First-principles data

Within MS1, the point defect Ga_Sb in rhombohedral PdPt2Sb2 [R-3m, #166] (1 out of 14) (remark: doubtful: it includes the strain energy of another functional's geometry) is found to have a substitution energy of 0.23 eV. Within BEEF-vdW, the point defect P_Ge (site 3 of 6) in monoclinic SnSi3CGe3 [Pm, #6] (1 out of 12) (remark: doubtful: it includes the strain energy of another functional's geometry) is found to have a substitution energy of -0.09 eV. Within vdW-DF3-opt2, the point defect Ge_Ga in hexagonal Ti6Ga2P [P-62m, #189] (1 out of 6) is found to have a substitution energy of -0.90 eV. Rh substituting for Co (site 2 of 2) in CaCo2P2 [P3221] (1 in 12) was studied in MACE-MPA-0 (machine-learned potential), where its substitution energy equals -0.27 eV. Within PET-OMat-S (machine-learned potential), the point defect P_Te (next to 3 Cd and 1 Hg) in monoclinic MgCdHg3Te5 [Cm, #8] (1 out of 15) is found to have a substitution energy of 1.19 eV. Within r²SCAN, the point defect Ti_Mo in Chevrel-phase Mo6BiSe8 (1 out of 12) (remark: doubtful: the cells may differ in a second way, such as a distortion that only some of them made, so their differences needn't come from the stated change) is found to have a substitution energy of -1.02 eV. The point defect W_Mo in cubic Mo3Zn [Pm-3n, #223] (1 out of 24) was studied in GGA-PBEsol, where its substitution energy equals 0.20 eV. Within r²SCAN, the point defect Na_Sr in orthorhombic SrFe2OSe2 [Pmmn, #59] (1 out of 4) (remark: not the ground state) is found to have a substitution energy of 2.45 eV. Within PET-MAD-S 1.6 (machine-learned potential), the point defect Sn_Al (site 1 of 3) in orthorhombic TiAl2 [Cmmm, #65] (1 out of 24) is found to have a substitution energy of 0.85 eV. Sb substituting for As (site 2 of 2) in In8N3As5 [I-4m2] (1 in 10) was studied in HSE, where its substitution energy equals 0.99 eV. Within HSE, the point defect Ti_Sc (6-fold site) in tetragonal Sc5InAl2 [I4/mcm, #140] (1 out of 20) is found to have a substitution energy of 0.61 eV. Pb substituting for Au in NaAuTe [P63/mmc] (1 in 8) was studied in vdW-DF-cx (remark: doubtful: it includes the strain energy of another functional's geometry), where its substitution energy equals 0.69 eV. Sn substituting for Bi in Ba2Bi2O2Se3 [C2/m] (1 in 6) was studied in r²SCAN, where its substitution energy equals 0.36 eV. Ba substituting for Sr in SrPt3P [C2/m] (1 in 6) was studied in r²SCAN (remark: doubtful: the cells may differ in a second way, such as a distortion that only some of them made, so their differences needn't come from the stated change), where its substitution energy equals 0.31 eV. The point defect Cl_N in trigonal Y9In3N2 [P-3m1, #164] (1 out of 4) was studied in r²SCAN (remark: doubtful), where its substitution energy equals 1.93 eV. Within r²SCAN, the point defect Si_P in a sheet of germanium phosphide (1 out of 18) is found to have a substitution energy of 1.42 eV. The point defect Ca_Hf (13-fold site) in tetragonal Hf5Te4 [I4/m, #87] (1 out of 15) was studied in r²SCAN, where its substitution energy equals -0.11 eV. Within PET-OMat-S (machine-learned potential), Bi substituting for Hg in HgZnSe2 [I-42d] (1 in 10) is found to have a substitution energy of 0.48 eV. Within GGA-PBEsol, the point defect Cd_Zn in tetragonal Ag2ZnSnTe4 [I-42m, #121] (1 out of 4) is found to have a substitution energy of 0.00 eV. The point defect Br_Te in monoclinic Cd3SSeTe [Cc, #9] (1 out of 6) was studied in GGA-PBEsol, where its substitution energy equals 0.09 eV. The point defect Pd_Ti in antiferrodistortive STO (1 out of 8) was studied in GGA-PBEsol, where its substitution energy equals 8.52 eV. Within GGA-PBEsol, the point defect Ni_Mg in pyrite-type magnesium peroxide (1 out of 16) is found to have a substitution energy of 4.11 eV. Within r2SCAN+D3(BJ)+SOC, the point defect P_S (site 4 of 6) in monoclinic ScSb3S6 [P21/m, #11] (1 out of 24) (remark: doubtful: it includes the strain energy of another functional's geometry) is found to have a substitution energy of 2.18 eV. The point defect P_Si (site 2 of 4) in monoclinic SnSi4 [C2/c, #15] (1 out of 24) was studied in HSE (remark: doubtful), where its substitution energy equals 0.36 eV.